amorphous In-Zn oxide (In:Zn = 2:1), O atom (bonded to 2 In and 1 Zn; 1.79 Å from the defect) at interstitial H (charge -1; as a hydroxyl; nearest metals Zn at 2.1 Å, Zn at 2.4 Å, In at 2.7 Å, In at 2.8 Å and In at 2.9 Å) / r²SCAN (remark: not checked against measurements; a learned potential made the glass; it may ionize in a larger cell; metals trap two of the electrons, and in HSE06 such forms are almost never as stable as charge +1; without the cell's charged background, about 0.2 eV higher per unit of positive charge; with the core hole its sign may differ) / initial-state O 1s core-level binding energy shift relative to the O average in the defect-free film 0.29 eV / initial-state O 1s core-level shift (CLS) from the same atom's binding energy in the pristine structure 0.13 eV
amorphous Ga-Zn oxide (Ga:Zn = 5:1), O atom (neighbours Ga at 1.83 Å (which has 5 O), Ga at 1.90 Å (4 O), Zn at 1.99 Å (4 O); 1.79 Å from the defect) at an O vacancy with one H 3.9 Å away (charge -1; as H on metal; the missing O was bonded to 2 Ga and 2 Zn; the metals nearest to the vacant site are Ga at 1.4 Å, Ga at 1.7 Å, Ga at 2.1 Å, Ga at 3.0 Å and Ga at 3.6 Å) / r²SCAN (remark: not checked against measurements; a learned potential made the glass; metals trap two of the electrons; without the cell's charged background, about 0.2 eV higher per unit of positive charge; with the core hole its sign may differ) / initial-state O 1s core-level binding energy shift relative to the O average in the defect-free film -0.95 eV / initial-state O 1s core-level shift (CLS) from the same atom's binding energy in the pristine structure -1.05 eV
amorphous In-Ga-Zn-O (In:Ga:Zn = 1:3:6), O atom (bonded to 1 In and 3 Zn; 2.53 Å from the defect) at an O vacancy (charge +2; the missing O was bonded to 1 In and 3 Zn; nearest metals Zn at 2.2 Å, Zn at 2.2 Å, Zn at 2.3 Å, In at 2.4 Å and Zn at 3.0 Å) / r²SCAN (remark: not checked against measurements; a learned potential made the glass; includes a lasting rearrangement of the glass; without the cell's charged background, about 0.2 eV higher per unit of positive charge; with the core hole its sign may differ) / initial-state O 1s core-level binding energy shift relative to the O average in the defect-free film 0.41 eV / initial-state O 1s core-level shift (CLS) from the same atom's binding energy in the pristine structure 0.69 eV
amorphous In-Zn mixed oxide with a molar In-to-Zn ratio of 5:1, O atom (bonded to 4 In; 3.44 Å from the defect) at interstitial H (charge -1; as a hydroxyl; nearest metals Zn at 2.5 Å, In at 2.6 Å, In at 2.9 Å, In at 2.9 Å and In at 3.0 Å) / r²SCAN (remark: not checked against measurements; a learned potential made the glass; it may ionize in a larger cell; metals trap two of the electrons, and in HSE06 such forms are almost never as stable as charge +1; without the cell's charged background, about 0.2 eV higher per unit of positive charge; with the core hole its sign may differ) / initial-state O 1s core-level binding energy shift relative to the O average in the defect-free film 0.45 eV / initial-state O 1s core-level shift (CLS) from the same atom's binding energy in the pristine structure -0.02 eV